According to PBEsol, the band of the bend of OH bonded to Ga and In (mixed with the bend of OH bonded to two Zn; the 3rd highest in wavenumber of 4 such; one mode per cell) at the reacting site before the step O-H* + WF6 → O-WF5* + HF on amorphous InGaZnO4 slab bearing 6.9 OH per square nanometer of surface (simulation cell of 1.2 nm²) (remark: not checked against measurements; one small patch, and a learned potential made the glass; rough, from few k-points) has a total in-plane IR intensity per cell (both components added) of 80 km/mol. According to PBEsol, the band of the symmetric N-H stretch of weakly hydrogen-bonded NH2 bonded to Si (2 modes per cell) at the reacting site after the step N-H* + SiPh(OMe)3 → N-SiPh(OMe)2* + MeOH on β-Si3N4(0001) with surface densities of 6.0 nm⁻² for NH2 and 6.0 nm⁻² for NH (simulation cell of 1.5 nm²) (remark: not checked against measurements; the product may have lower forms) has a per-cell infrared absorption intensity for light polarized normal to the surface of 11 km/mol. According to rev-vdW-DF2, the band of the rock of CH3 bonded to Si (2 modes per cell) at the reacting site after the step SiH3CH3(g) → SiH3* + CH3* (at the two atoms of one dimer (bare Si and bare Si)) on otherwise H-covered Si(001)-2×1 (2.4 nm² cell) (remark: not checked against measurements; the product may have lower forms) has a per-cell infrared absorption intensity for light polarized normal to the surface of 0.1 km/mol. At the PBEsol level, the band of the torsion of NH2 bonded to Mo (mixed with the skeletal bend at Mo bonded to two Cl, N and two O; wag of NH2 bonded to Mo; one mode per cell) at the reacting site after the step O-MoOCl3* + NH3 → O-MoOCl2(NH2)* + HCl (earlier: MoOCl4 binds at O-H and loses Cl as HCl) on α-cristobalite SiO2(101) with 4.9 single silanols per nm² (1.6 nm² cell) (remark: not checked against measurements; the product may have lower forms; less sure, as it couples to atoms that were held; rough, from few k-points) shows a total in-plane IR intensity per cell (both components added) of 71 km/mol. According to rev-vdW-DF2, the band of the bend of CH bonded to two C and Ru (mixed with the C-C stretch of CH bonded to two C and Ru; the 4th highest in wavenumber of 6 such; 2 modes per cell) at the reacting site after the step RuCp2 → Ru(C5H5)* + C5H5* on uncovered (110) face of tantalum (simulation cell of 1.2 nm²) (remark: not checked against measurements; the product may have lower forms) has a per-cell infrared absorption intensity for light polarized normal to the surface of 0.6 km/mol. At the PBEsol level, the band of the Al-Cl stretch of Cl bonded to Al and Mo (mixed with the Mo-Cl stretch of Cl bonded to Mo; one mode per cell) at the reacting site after the step MoO2Cl2 → MoO2Cl* + Cl* on uncovered (111) face of aluminum (simulation cell of 1.1 nm²) (remark: not checked against measurements; the product may have lower forms) shows a per-cell infrared absorption intensity for light polarized normal to the surface of 9.1 km/mol. According to PBEsol, the band of the bend of OH bonded to two La (mixed with the bend of OH bonded to three La; the 3rd highest in wavenumber of 3 such; one mode per cell) at the reacting site before the step O-H* + HfCl4 → O-HfCl3* + HCl on hydroxylated h-La2O3(0001) (10.0 OH nm⁻²) (simulation cell of 1.2 nm²) (remark: not checked against measurements; one of several forms of this termination; rough, from few k-points) has a total in-plane IR intensity per cell (both components added) of 23 km/mol. At the PBEsol level, the band of the O-H stretch of weakly hydrogen-bonded OH bonded to two Al (the higher in wavenumber of 2 such; one mode per cell) at the reacting site before the step O-SiMe3* + Al2Me6 → O-Al2Me5* + SiMe4 (earlier: SiMe3(NMe2) binds at O-H and loses NMe2 as HNMe2) on hydroxylated α-Al2O3(0001) slab bearing 15.3 bridging OH per square nanometer of surface (simulation cell of 1.4 nm²) (remark: not checked against measurements; rough, from few k-points) shows a total in-plane IR intensity per cell (both components added) of 19 km/mol. At the rev-vdW-DF2 level, the band of the torsion of CH3 bonded to Si (mixed with the torsion of CH3 bonded to N; one mode per cell) at the reacting site after the step SiMe3* → SiMe2* + Me* (earlier: SiMe3(NMe2) dissociates at its bond to NMe2) on uncovered (0001) face of ruthenium (simulation cell of 1.0 nm²) (remark: not checked against measurements; the product may have lower forms) shows a per-cell infrared absorption intensity for light polarized normal to the surface of 0.3 km/mol. According to r2SCAN+rVV10, the band of the torsion of CH3 bonded to three Mo (one mode per cell) at the reacting site after the step OMe* → O* + CH3* (earlier: OMe is adsorbed alone) on uncovered (110) face of molybdenum (simulation cell of 1.1 nm²) (remark: not checked against measurements; the product may have lower forms) has a per-cell infrared absorption intensity for light polarized normal to the surface of 0.0 km/mol. At the r2SCAN+rVV10 level, the band of the S-C stretch of CH3 bonded to S (mixed with the skeletal bend at S bonded to C and three O; one mode per cell) at the reacting site after the step OH* + MeSO3H → O3SMe* + H2O on hydroxylated monoclinic HfO2(-111), with 2.3 terminal OH and 2.3 bridging OH per nm² (1.3 nm² cell) (remark: not checked against measurements; the product may have lower forms) shows a per-cell infrared absorption intensity for light polarized normal to the surface of 8.6 km/mol. According to rev-vdW-DF2, the band of the C-H stretch of CH3 bonded to N (the higher in wavenumber of 2 such; one mode per cell) at the reacting site after the step SiMe3(NMe2) → SiMe3* + NMe2* on ZrO2(-111) (monoclinic, clean surface) (simulation cell of 1.3 nm²) (remark: not checked against measurements; the product may have lower forms) has a per-cell infrared absorption intensity for light polarized normal to the surface of 17 km/mol. At the rev-vdW-DF2 level, the band of the bend of SiH bonded to two Ge and Si (4 modes per cell) at the reacting site before the step Si-H* + Hf(NMe2)4 → Si-Hf(NMe2)3* + HNMe2 on (2×1)-reconstructed Si0.5Ge0.5(100) surface with each dimer atom capped by a single H (simulation cell of 1.2 nm²) (remark: not checked against measurements; one random arrangement of the alloy) shows a per-cell infrared absorption intensity for light polarized normal to the surface of 0.5 km/mol. At the rev-vdW-DF2 level, the band of the torsion of NH2 bonded to Al (mixed with the wag of NH2 bonded to Al; rock of NH2 bonded to Al; one mode per cell) at the reacting site before the step N-H* + MoO2Cl2 → N-MoO2Cl* + HCl on AlN(10-10), with one NH2 on each top Al and one H on each top N (0.9 nm² cell) (remark: not checked against measurements; less sure, as it couples to atoms that were held) shows a per-cell infrared absorption intensity for light polarized normal to the surface of 21 km/mol.